First-principles data

intragranular diffusion of S in bulk Rh by RPBE (remark: the same calculation in r2SCAN missed its lab check) -> migration energy of the S–vacancy pair on Rh sites 0.96 eV, migration barrier of the S interstitial or interstitialcy 1.74 eV